Task: estimate the ωB97M-V/SMD//B3LYP-D4 with no outer waters result for [NbF<sub>4</sub>(OH)(H<sub>2</sub>O)](aq) (distorted octahedral, singlet).
Answer: smallest Nb–F Wiberg bond index (WBI) 0.70, max. WBI(Nb–F) 0.71, Wiberg bond index (WBI) between Nb and the hydroxo ligand 1.20 and Wiberg bond index (WBI) of the Nb–water bond 0.28